| Crystal | Symmetry | Case | Method | Remark | Result |
|---|---|---|---|---|---|
| CdTe (F-43m) with Br replacing 3.12% of the Te atoms (4.5×10²⁰ cm⁻³) | - | periodically repeated neutral impurity, at the pure host's r2SCAN+rVV10 lattice constants, SOC not included | HSE06 on r2SCAN geometries | not checked against measurements; the Fermi level is uncertain; the sampled k-points may miss some valleys | Fermi energy EF above the conduction-band minimum (CBM) 1.013 eV |
| Pca2_1 Hf0.5Zr0.5O2(111) ferroelectric capacitor with Ir(111) electrodes under short-circuit boundary conditions | - | 6 cation planes thick, ordered alloy, fcc Ir strained to fit the film, abrupt single-domain model, polarization counted from cubic fluorite, with 1/2 N added for each outermost cation at its top interface, polarized away from the top interface | r2SCAN+rVV10 | not checked against measurements; includes any change in the interface's reconstruction | formation energy with respect to the stoichiometric interface and N2 at 0 K, without corrections 0.31 eV per N added |
| a rearranged form of bare monoclinic ZrO2(001), after adsorbing 11.2 HCl per nm² | - | 1.07 nm² cell | r2SCAN+rVV10 | a rebuilt layer, which a real surface needn't reach; from a provisional projection | mean ICOHP for H-O pairs where the added H binds to 1 O -9.02 eV; ⟨ICOBI⟩(H–O), added H, CN_O = 1 0.73 |
| the reaction CH3OH* → CH3O* + H* on Mo(321) precovered with 7.2 Cl per nm² | - | 1.11 nm² cell | rev-vdW-DF2 | this method missed its lab check on clean surfaces' barriers; any barrier to entering the layer is left out | apparent activation energy relative to the gas-phase reactant -0.69 eV |
| the reaction Ir(cyclo[CH2CHCHCHCHCH])(MeCp)* → Ir(MeCp)* + cyclo[CH2CHCHCHCHCH]* on Ir(100) | - | - | harmonic transition-state theory on RPBE//rev-vdW-DF2 | a bond is so stretched that an adsorbate may be little more than its pieces; an adsorbate's ring lies on the surface, and has nearly left its metal; the barrier may be too low, as DFT didn't follow the whole path | log10 of the forward rate constant in s⁻¹ at 200 °C 8.6; log10 of the forward rate constant in s⁻¹ at 300 °C 9.3; log10 of the forward rate constant in s⁻¹ at 400 °C 9.8 |
| EtOH adsorbed on bare tetragonal SrTiO3(001), TiO2-ended | - | coverage 0.83 per nm², intact | r2SCAN+rVV10 | the real surface's reconstruction is left out | energy of adsorption, negative when adsorption is favorable -1.23 eV |
| SiO2(101) (α-cristobalite, 4.9 NH2/nm²) | - | reaction N-H* + BCl3 → N-BCl2* + HCl (first ligand exchange), in-plane supercell area of 1.63 nm² | r2SCAN+rVV10 | the surface is metastable, as it has a lower form | post-step minus pre-step surface dipole moment per cell (outward positive, any released gas excluded) -0.52 e Å |
| Ag | Fm-3m | Pt migration by the vacancy mechanism, path: the lowest for long-range travel, on Ag's site, paired with a vacancy of Ag | PBEsol | a rival form or path lies close; this method missed its lab check | minimum eigenvalue of ΔPij = Pij(saddle) − ⟨Pij(ground state)⟩, averaged over orientations, P being the elastic dipole tensor (positive for expansion) -0.9 eV; intermediate principal component of the activation elastic dipole, saddle point minus orientation-averaged ground state (positive if it expands the crystal) 0.3 eV; largest eigenvalue of ΔPij = Pij(saddle) − ⟨Pij(ground state)⟩ averaged over orientations (positive for lattice expansion) 6.8 eV |
| wurtzite CdSe (P63mc) with In on 2.78% of the Cd sites (4.9×10²⁰ cm⁻³) | - | periodic array of neutral dopants, at the undoped r2SCAN+rVV10 lattice, no spin-orbit coupling | HSE06 on r2SCAN geometries | this method missed its lab check | cc component of the optical mass tensor for undoped host bands rigidly filled to the same electron density 0.294 mₑ; Drude effective mass transverse to the c axis of the dopant-free host with the same number of electrons in rigid bands 0.326 mₑ |
| second intermediate in the aqueous cleavage of the Si-O bond of SiF3-OAl(OH)2(H2O) (a cluster model of a silicate of Al) by F⁻ | - | 3 further explicit waters, etchant at 1 mol/L, associative path; at this point: adduct | ωB97M-V/SMD//B3LYP-D4 | - | Wiberg bond index (WBI) for the Si-O bond to the departing group 0.60; central Si atomic charge (IAO) 2.07 e; partial charge on the leaving oxygen from intrinsic atomic orbital analysis -0.88 e |
| [Fe(C5H7O2)2(H2O)2]⁺(aq) | - | octahedral, sextet, ligand bound by 4 carbonyl O; ligand, in any protonation state: acetylacetonate | ωB97M-V/SMD//B3LYP-D4 with no outer waters | - | Fe partial atomic charge (IAO) 1.90 e; mean intrinsic atomic orbital charge per acetylacetonate ligand -0.56 e; average IAO charge per water ligand 0.11 e; intrinsic atomic orbital (IAO) charge of the most positive hydrogen 0.441 e; Nα − Nβ on Fe 4.31 |
| Re-substituted 2H-WSe2 (P63/mmc, 2% of W replaced, N_Re = 3.2×10²⁰ cm⁻³) | - | bulk layered crystal, periodic neutral dopants, undoped r2SCAN+rVV10 lattice, site symmetry mm2, no SOC | LAK on r2SCAN+rVV10 geometries | not checked against measurements; another form is close in energy, and other methods may prefer it; one dopant per cell can't show mixed charge states | ratio of free-carrier concentration in the host bands to dopant concentration 0.00 |